Calculated properties

| formula | space group | theory | r2SCAN electron mean free path at 300 K, including any spin-orbit correction [nm] | phonon-limited electrical resistivity at 300 K (r2SCAN, including any spin-orbit correction) [uOhm cm] | r2SCAN square-wire resistivity ρ (w = 8 nm, T = 300 K, any SOC correction included) [uOhm cm] | r2SCAN Drude scattering time τ of electrons at 300 K, including any SOC correction [fs] | maximum-to-minimum directional resistivity ratio | electron-phonon resistivity at 300 K along the direction of highest conductivity [uOhm cm] |
|---|---|---|---|---|---|---|---|---|
| TaMo7 | Immm | the Boltzmann equation for a metal (on r2SCAN's electron-phonon coupling, with PBEsol's spin-orbit correction) | 15.1 | 6.47 | 15.2 | 15.5 | 1.28 | 5.90 |